First-principles data

DFT-PBE run on Ti4Si3Ge (Fmmm, #69), neutral Si monovacancy (next to 4 Si and 8 Ti), 32-atom cell, from the pure elements finished: formation enthalpy = 2.09 eV
DFT (LDA) run on GeSiC (C2/m, #12), (010)-oriented surface, 6.9 Å film (remark: doubtful: it includes the strain energy of another functional's geometry) finished: surface energy per unit area = 1.45 J/m2
DFT (r2SCAN) run on MoSeTe (P63mc), sheet, 2 layers (remark: doubtful) finished: EA = 4.86 eV
DFT-PBE run on KYC4 (C2/m, #12) finished: bulk modulus B = 40 GPa
PBE+D3(BJ) run on SnPt2Se6 (C2/m, #12) finished: average interlayer spacing = 5.606 Å
DFT-PBEsol run on Nb (Im-3m), (111) surface, 6.6 Å film finished: workfunction = 3.69 eV [experimental value: work function 4.36 eV (bcc, single crystal, (111) face)]
HSE03 run on MgZnO2 (P4/mmm, #123), (110)-oriented surface, 6.4 Å film finished: E_vac − E_VBM = 5.33 eV
DFT-PBE run on MgZnSe2, (11-20) film, about 8 Å thick, with Te for the outermost Se finished: E_vac − E_VBM = 5.93 eV
DFT (LDA) run on Ti2TaMoC4 (Cm, #8) finished: density of states within about 0.4 eV of the Fermi energy = 0.366 states/eV per atom
DFT-PBE run on HgCdSeTe (R3m), (11-20) surface, 4.6 Å film finished: surface energy per unit area = 0.12 J/m2
PBE+D3(BJ) run on 1T-PtSe2 (P-3m1), neutral Se vacancy, 27-atom cell finished: average outward relaxation of the first-neighbor shell around the defect = 0.016 Å, largest host-atom relaxation distance = 0.101 Å
revPBE run on AlN, (001) slab, about 8 Å thick, with In for the outermost Al (remark: doubtful) finished: workfunction = 1.61 eV